Calculated properties

* manganese tin sulfide Mn<sub>2</sub>SnS<sub>4</sub> (space group Cmmm), point defect Br<sub>S</sub> (5-fold site), 1 in 16: r²SCAN (remark: doubtful) net spin moment of the cell 0.000 μB, largest spin moment on one atom 4.436 μB